First-principles data

Crystal  Space group  Case  Theory  Remark  Result
post-reaction complex for the gas-phase ligand metathesis TaF5 + AlH(CH3)2 → TaHF4 + Al(CH3)2F  -  singlet  PBE0-D3(BJ)//ωB97X-D3(BJ)  not checked against measurements  ΔH(298 K) relative to separated reactants -143.1 kJ/mol
perovskite SrTiO3 with 1 La for Sr and 1 Al for Ti in 4 formula units  -  lowest arrangement found, (001) film at -1% biaxial strain, space group P2, pseudocubic axes a ≤ b, single domain at 0 K and fixed strain  DFT-PBEsol  the same calculation in r2SCAN+rVV10 missed its lab check; for one orientation of the dopants; r2SCAN+rVV10 missed a lab check of how strain shifts anatase's soft mode; omits the quantum motion that keeps real SrTiO3 non-polar  out-of-plane induced polarization at 1 MV/cm (softer sense) 6.28 μC/cm²; energy-storage density W at 1 MV/cm normal to the film in the softer sense 3.06 J/cm³
the gas-phase dissociative electron attachment e⁻ + ZrI2 → ZrI⁻ + I  -  -  B2GP-PLYP-D3(BJ)//ωB97X-D3(BJ)  not checked against measurements; spin-contaminated  thermochemical threshold at 0 K 2.87 eV
AlH3(N(CH3)3) adsorbed on the Ru(0001) surface  -  -  r²SCAN+rVV10//rev-vdW-DF2  the same calculation in rev-vdW-DF2 missed its lab check  E_ads (negative if bound) -4.76 eV; formation energy ΔE_f with respect to solid aluminum and gaseous CH4, NH3 and H2 -1.83 eV
SiMe4 adsorbed on bare monoclinic ZrO2(-111)  -  coverage 0.75 per nm², intact  r²SCAN+rVV10  -  Bader charge on the adsorbate (net, positive for electron loss) 0.02 e; shift in the local vacuum level above the surface upon adsorption -0.43 eV
silylated SiO2 (α-cristobalite, (101) face) with 2.4 –OSi(CH₃)₃ and 2.4 residual OH per nm²  -  C atom (in C7H6O; bonded to H, O and C, and to C of the surface) of reacted benzaldehyde (turned into C8H9O (with CH3 from the slab, on Si)), coverage 0.61 per nm²  r²SCAN on r²SCAN+rVV10 geometries  one of several forms of this termination; other products may be lower  ground-state q_Bader(C) 0.55 e; Bader atomic charge q(C) in the core-hole final state, hole charge counted -0.53 e; number of electrons gained by the adsorbate on core-hole formation from Bader analysis, which overestimates the charge transfer 0.61
the gas-phase abstraction Zn(C2H5)2 + H → Zn(C2H4)(C2H5) + H2  -  -  ωB97X-D3(BJ)  -  R_C–H (reacting bond in reactant 1) 1.10 Å; Mayer bond order of the reacting C-H bond in the first reactant 0.98; q(Zn) (Hirshfeld, reactant 1) 0.48 e; C Hirshfeld charge (reaction site, first reactant) -0.14 e
In-Zn-O in the amorphous phase (In:Zn at. ratio 1:1)  -  mean spectrum of 32 random O atoms, defect-free, 1 eV broadening, energy scale calibrated to ZnO's measured peak  r²SCAN with half a core hole  not checked against measurements; a learned potential made the glass  X-ray absorption cross-section σ at O K-edge peak 1 of 2 0.91 Mb; O K-edge absorption cross section at the 2nd of 2 peaks 0.94 Mb
a 6-atom Ti cluster on Cu(100)  -  lowest flat-lying form  r²SCAN+rVV10  its magnetic state differs between methods  shortest Ti-Ti distance in the cluster 2.52 Å; d_min to surface Cu 2.50 Å; total Bader charge of the cluster 3.75 e; Σm_Hirshfeld over the cluster atoms (spin only) 8.8 Bohr magnetons; cluster–substrate binding energy excluding the relaxation of the detached cluster (positive = bound) 15.44 eV
amorphous InGaZnO4 generated with a cooling rate of 3 K/ps  -  O atom (bonded to 1 In and 2 Ga at 1.87 to 2.07 Å), defect-free, quenched sample 5  HSE06 on r²SCAN geometries  such values missed their lab check; a learned potential made the glass  oxygen-17 quadrupolar coupling C_Q 5.45 MHz
the gas-phase dissociative electron attachment e⁻ + Ti(O)H → TiH⁻ + O  -  -  r²SCAN-D4//ωB97X-D3(BJ)  not checked against measurements  thermochemical threshold at 0 K 6.50 eV
O⁺ fragment ion production via e⁻ + IrOCl4 → IrCl4 + O⁺ + 2e⁻ in the gas phase  -  -  CCSD(T)//ωB97X-D3(BJ)  not checked against measurements; some of this molecule's thresholds have a large triples correction  thermochemical threshold at 0 K 16.63 eV
the second intermediate in the aqueous cleavage of the Si-O bond of SiF3-OSi(NH2)3 (a cluster model of silicon oxynitride) by HF with H3O⁺  -  3 further explicit waters, etchant at 1 mol/L, its parts already together, associative path; at this point: adduct  ωB97M-V/SMD//B3LYP-D4  -  WBI of the Si–O bond to the leaving group 0.52; q_IAO(central Si) 1.98 e; q_IAO(leaving O) -1.01 e
a-HfO2 slab with 6.7 surface OH per nm²  -  reaction Hf(NMe2)4 → HfC8H24N4(H)* (in which the surface's O-H bond parts, with what it took from the surface in brackets; Hf(NMe2)4 = tetrakis(dimethylamido)hafnium) at a full inhibitor layer of CF3COOH (bound by CF3COOH + OH* → C2O2F3* + H2O; 4.2 per nm²), less one molecule per cell,, 1.19 nm² cell, gas at 10 Pa  transition-state theory on r²SCAN+rVV10  not checked against measurements; from a constrained structure, not a true saddle; one patch of a glass that a learned potential made; with estimated vibrations  log10(ν / s⁻¹) of the reaction out of the adsorbed state at 250 °C 9.9; log k (base 10, k in s⁻¹) for the surface reaction from the adsorbed state at 250 °C 9.3
gaseous GaMe(iPr)⁻  -  singlet, anion of: isopropyl(methyl)gallium  ωB97X-D3(BJ)  -  minimum Ga–C distance between central atom and ligand 2.091 Å; maximum Ga–C distance (central atom to ligand) 2.107 Å; angle subtended at Ga by two C atoms 96 degrees
gas-phase oxidative addition MoCp(CO)(NO) + SiH2Cl2 → Mo(SiH2Cl)CpCl(CO)(NO)  -  -  transition-state theory with Eckart tunneling on r²SCAN-D4//ωB97X-D3(BJ) (ωB97X-V for some structures)  the same calculation in ωB97M-V missed its lab check on rates; overstated, as the saddle lies below the reactants; may be far slower at low pressure  log10 of the high-pressure-limit rate constant (cm³ molecule⁻¹ s⁻¹) at 100 °C -9.6; log10 of the high-pressure-limit rate constant (cm³ molecule⁻¹ s⁻¹) at 200 °C -9.7; log10 of the high-pressure-limit rate constant (cm³ molecule⁻¹ s⁻¹) at 300 °C -10.3; log10 of the high-pressure-limit rate constant (cm³ molecule⁻¹ s⁻¹) at 400 °C -11.1
one magnesium atom incorporated on the silicon sublattice in the outermost plane of the silicon-terminated (111) face of CoSi2  -  -  BEEF-vdW on rescaled rev-vdW-DF2 geometries  the same calculation in rev-vdW-DF2 missed its lab check on pure metals; the thin clean slab is slightly more stable with its upper planes slid  substitution energy E_sub (Mg on the Si site, elemental solid reference states) 0.43 eV; energy of the impurity at this site relative to the same kind of site 6.1 Å deep (negative means more stable here) -0.78 eV
scission of a ring bond in cyclo[CCHCHCHCH]*, yielding CHCHCHCHC*, on Ir(211)  -  -  r²SCAN+rVV10//rev-vdW-DF2  not checked against measurements  surface reaction energy ΔE, each adsorbate in its own cell -0.19 eV
amorphous Ga2O3  -  Ga atom (bonded to 4 O; 3.37 Å from the defect) at interstitial H (charge -1; as H on metal; nearest metals Ga at 1.5 Å, Ga at 2.9 Å, Ga at 2.9 Å, Ga at 3.0 Å and Ga at 3.0 Å)  DFT-r2SCAN  not checked against measurements; a learned potential made the glass; usually not the lowest form at this charge; includes a lasting rearrangement of the glass; without the cell's charged background, about 0.2 eV higher per unit of positive charge; with the core hole its sign may differ  initial-state Ga 1s binding energy relative to the average for gallium in the defect-free film 0.19 eV; initial-state Ga 1s core-level shift (CLS) from the same atom's binding energy in the pristine structure 0.08 eV
amorphous indium gallium zinc oxide with an atomic ratio of In:Ga:Zn = 1:2:1  -  O atom (bonded to 1 In and 2 Ga; to 1 In, 2 Ga and 1 Zn without the defect; 1.90 Å from the defect) at interstitial H (charge +1; as a hydroxyl; nearest metals Ga at 2.4 Å, In at 2.6 Å, In at 2.7 Å, In at 2.9 Å and In at 3.0 Å)  HSE06 on r²SCAN geometries  such values missed their lab check; a learned potential made the glass; the sign means little, as η is near 1  oxygen-17 quadrupolar coupling C_Q 4.04 MHz
MoCl5* + Al* → MoCl4* + AlCl* step on the (321) surface of Mo  -  -  optB88-vdW//rev-vdW-DF2  the same calculation in rev-vdW-DF2 missed its lab check; the barrier may be far too high, as the path may not begin at the reactant's lowest pose  activation barrier with respect to the separately adsorbed reactants 0.77 eV
vanadium on W's site beside an adatom of H in free-standing monolayer 2H-WS2  -  -  rev-vdW-DF2  the same atoms are lower as another defect; not checked against measurements  binding energy (> 0 is attractive) for neutral defects 1.62 eV
8-formula-unit BaTiO3 perovskite supercell with 6 Zr substituted for Ti  -  one quasi-random cell, stress-free, space group Cmc21, pseudocubic axes a ≤ b ≤ c  DFT (LDA)  not checked against measurements; includes local shifts around the defects  mean Ti polar displacement along the a axis 0.000 Å; avg. Ti polar shift ∥ b 0.000 Å; average polar displacement of Ti along c 0.159 Å
otherwise clean pseudomorphic Si0.5Ge0.5(001)-2×1 on Si (−2.0% in-plane strain)  -  reaction Cl* + H* → HCl(g) (recombinative desorption) at the two atoms of one dimer (Si-Cl and Ge-H), 2.36 nm² cell  HSE06-D3(BJ)//r²SCAN+rVV10  r2SCAN+rVV10 missed its lab check on barriers; no saddle was found; one random arrangement of the alloy  reaction barrier 2.43 eV; overall energy barrier including desorption (largest rise from any state to a later one) 2.43 eV
fourth intermediate in the aqueous cleavage of the Si-N bond of Si(NH2)2F-NHSiH3 (a cluster model of silicon nitride) by F⁻  -  4 further explicit waters, etchant at 1 mol/L, associative path; at this point: adduct  ωB97M-V/SMD//B3LYP-D4  -  WBI of the Si–N bond to the leaving group 0.39; q_IAO(central Si) 1.84 e; q_IAO(leaving N) -0.93 e; bond order (Wiberg) of the new Si–O linkage 0.57
Ga2S3 analogue of monolayer α-In2Se3  -  at -1% biaxial strain, uniform polarization reversal at fixed lattice, starting with the fourfold metal below and sixfold above, s is the path length over all atoms  r²SCAN+rVV10  not checked against measurements  height of the middle anion above the metals' mean at s = 2.3 Å -0.08 Å; height of the middle anion above the metals' mean at s = 2.62 Å -0.16 Å; height of the middle anion above the metals' mean at s = 2.94 Å -0.23 Å; height of the middle anion above the metals' mean at s = 3.26 Å -0.28 Å; height of the middle anion above the metals' mean at s = 3.58 Å -0.31 Å; height of the middle anion above the metals' mean at s = 3.92 Å -0.32 Å
the gas-phase dissociation W(O)Me⁺ → WMe + O⁺  -  -  ωB97M-V//ωB97X-D3(BJ)  not checked against measurements  dissociation energy at 0 K 13.49 eV
gaseous Mg(iBu)2  -  -  PBE0-D3(BJ)  -  dipole moment 0.27 D; HOMO level -5.86 eV; calculated HOMO-LUMO energy gap 5.41 eV; ZPE 629.6 kJ/mol; standard entropy S° at 298 K 468 J/(mol K); harmonic vibrational frequency of the most intense IR band 3081 cm⁻¹
the gas-phase dissociative electron attachment e⁻ + GaMe2(NHtBu) → GaMe2 + NHtBu⁻  -  -  ωB97M-V//ωB97X-D3(BJ)  not checked against measurements  thermochemical threshold at 0 K 2.96 eV
PH2 adsorbed on the Si-terminated Mo5Si3(110) surface  -  -  rev-vdW-DF2  -  Bader charge on the adsorbate (net) -0.28 e; work function change upon adsorption at one adsorbate per 1.01 nm² -0.26 eV; largest harmonic frequency of the adsorbed species 2314 cm⁻¹
CPV3  #63  r2SCAN structure, axes a < c < b  DFT-HSE06  -  ⟨v_F⟩ 4.13 ×10⁵ m/s
ligand exchange [Sb(OH)6]⁻ + H⁺ + Cl⁻ → [SbCl(OH)5]⁻ + H2O in water  -  -  r²SCAN-D4/SMD//B3LYP-D4 with no outer waters and a literature proton hydration energy  not checked against measurements, and ωB97M-V/SMD's mean absolute error on binding constants is 8.1 log units  common logarithm of the reaction equilibrium constant at 25 °C 9.7